Computed values

Compound & Method & Remark & Thermochemical onset at 0 K [eV] \\
\hline
gas-phase dissociative electron attachment e⁻ + Sn(nBu)Cl2 → Sn(nBu)Cl⁻ + Cl & CCSD(T)//ωB97X-D3(BJ) & not checked against measurements & 1.25 \\